Calculated properties

CaMg3Zn2P4 [P-3m1], (01-13) surface
functional: r²SCAN
specific surface energy: 0.76 J m-2